Ge2H4O2SSe (space group #7) by HISS => computed direct band gap 4.098 eV, harmonic mean of the directional hole effective masses 1.171 m_0
MnAu3 (space group Pm-3m) by r²SCAN (remark: not the ground state) => theoretical density 15.60 g cm⁻³, mean nearest-neighbour distance 2.896 angstrom, unit cell dimension a 4.096 angstrom, mean Au-site bond distance (CN = 12) 2.896 angstrom